Simulation summary

* an extra Y atom in amorphous Si4O5N2, charge 0, mean over cells: r²SCAN (remark: a learned potential made the glass; charge or spin leaves the guest in some cells) Q_Bader(Y) at the saddle point of the migration path 1.85 e, total spin magnetic moment at the top of the migration barrier 1 μ_B, closest-atom distance from Y in the transition-state configuration for migration 2.20 Å, strain energy of the glass at the transition state of migration 7.72 eV
* InN in P63mc, Y on In's site at the inversion domain boundary of the type IDB* on (10-10), charge 0: r²SCAN net atomic charge of Y from Bader analysis, site nearest the fault plane 2.02 e, dNN(Y), site closest to fault plane 2.227 Å, Q_Bader(Y), far from the fault 2.02 e, nearest-neighbor distance of Y far from the fault 2.233 Å, defect relaxation volume away from the fault, in the bulk-like region 4.9 Å^3
* one Y atom on free-standing monolayer 1H-MoS2 with O in place of one S of the upper face, where it lands from below: r2SCAN+rVV10 Bader charge of Y 1.72 e, Hirshfeld moment on Y 0.16 μ_B, net spin moment 1 μ_B, minimum Y–S distance 2.44 Å, minimum Y–Mo distance 3.44 Å
* cubic GaAs in F-43m, yttrium at a substitutional gallium site at the extrinsic stacking fault on the (111) plane, defect charge of 0: r2SCAN (VASP) net atomic charge of Y from Bader analysis, site nearest the fault plane 1.8 e, minimum Y–As separation for the site nearest the fault plane 2.716 Å, off-site shift Δr(Y) at the site closest to the fault 0.16 Å, Q_Bader(Y), far from the fault 1.8 e, smallest yttrium–arsenic separation well away from the fault 2.714 Å, distance of the Y atom from its ideal site in the bulk-like region far from the fault 0.01 Å
* interstitially incorporated Y in amorphous Ta36Si14N50, inserted into the largest voids, then relaxed, average over sites: r²SCAN (remark: a learned potential made the glass) Bader charge of Y at rest 1.96 e, atoms-in-molecules (AIM) volume of Y at its stable site 13.0 Å^3, magnetic moment on Y at its relaxed site 0.0 μ_B, shortest Y–X distance (X = any atom), relaxed geometry 2.19 Å
* cubic Y2O3 in Ia-3, F on O's site next to a vacancy of O, charge +1: r²SCAN Y Bader charge (one atom, 1.7 Å from the defect center) 1.38 e, Y Bader charge (one atom, 3.0 Å from the defect center) 2.04 e, q_Bader(Y) for one atom 3.1 Å from the defect center (lower of 2 distinct values at this distance) 1.97 e, average Bader charge of 2 Y atoms 3.1 Å from the defect center (higher-valued of 2 types at that distance) 2.21 e, O Bader charge (one atom, 3.4 Å from the defect center) -1.46 e, average partial charge from Bader analysis of 3 oxygen atoms 3.5 Å away from the defect center -1.47 e
* interstitially incorporated Y in amorphous Ta4N5, inserted into the largest voids, then relaxed, average over sites: r²SCAN (remark: a learned potential made the glass) Bader charge of Y at rest 1.92 e, atoms-in-molecules (AIM) volume of Y at its stable site 12.8 Å^3, magnetic moment on Y at its relaxed site 0.0 μ_B, shortest Y–X distance (X = any atom), relaxed geometry 2.29 Å